We ran DFT-PBEsol on Y substituting for Pt in PtS (space group P42/mmc) (1 in 16) and found that its substitution energy E_sub is -2.60 eV.
When PbCd3Se2S2 (space group Cm, #8) is calculated with PET-MAD-S 1.6 (machine-learned potential), the VRH shear modulus G is 12.22 GPa, the VRH-averaged elastic modulus E is 32.79 GPa, the highest zone-center phonon frequency of the computed cell is 307.2 1/cm, the PbCd3S4–PbCd3Se4 mixing energy (Cm endmembers as reference) is -9.245 meV per atom, the VRH Poisson's ratio is 0.342 and the longitudinal sound velocity vl (polycrystalline) is 2.985 km/s.
When the point defect Si_{Sb} in KBaSb (space group F-43m, #216) (on 1 of 8 sublattice sites) is calculated with SCAN+rVV10, the substitution energy E_sub is 2.93 eV.
We ran EAM (force field) on CoCu2 (space group P-6m2, #187) and found that its VRH shear modulus G is 54.95 GPa, its VRH-averaged elastic modulus E is 145.6 GPa, its C11 is 229.2 GPa, its C12 is 120.2 GPa, its C13 is 72.56 GPa and its C33 is 260.9 GPa.
We ran DFT (r2SCAN) on MoRh6Sn (space group P4/mmm, #123) and found that its atomic volume is 14.6 Å³ per atom.
We ran MACE-MPA-0 (machine-learned potential) on the (100) surface of Sc2ZrIn (space group I4/mmm) (13.1 Å film) and found that its surface energy is 1.27 J m⁻².
We ran hybrid DFT (HSE06) on the point defect V_{Se}⁰ (site 1 of 5) in HfPd4Te5Se5 (space group P3m1, #156) (cell size N_atoms = 45) and found that its D(E) averaged from about 0.4 eV below to about 0.4 eV above EF is 0.329 states/eV per atom.
We ran BEEF-vdW on La2CoSi2 (space group C2/m, #12) (remark: doubtful: it includes the strain energy of another functional's geometry) and found that its formation energy is -0.62 eV atom⁻¹.